SrHfO3 (Cmcm, #63), +3% biaxial strain in the (010) plane, other dimensions held | MACE-MPA-0 (machine-learned potential) | strain energy E_s: 26.59 meV/atom | direction-averaged in-plane stress σ_ip (positive for tension): 9.576 GPa
SrCuGe (P6_3/mmc, #194), -0.8% biaxial strain in the (11-20) plane | PET-MAD-S 1.6 (machine-learned potential) | strain energy E_s: 0.874 meV/atom | direction-averaged in-plane stress σ_ip (positive for tension): -0.766 GPa